{"compound": "GaS", "space_group": "Pnnm", "system": "ε_[100] = +1%, uniaxial", "method": "DFT-r2SCAN", "calculated band gap [eV]": 2.08, "lab value": "unstrained GaS (phase not stated): band gap = 2.5 eV (indirect, bulk)"}
{"compound": "Ba2InTaO6", "space_group": "Fm-3m", "method": "r²SCAN-L", "calculated lowest direct band-gap energy E_dir [eV]": 4.446}